LaSc$_{2}$Ga$_{3}$ (P4/mmm, #123), -0.8% biaxial strain parallel to (001)
functional: hybrid DFT (HSE06)
calculated band gap: 0.00 eV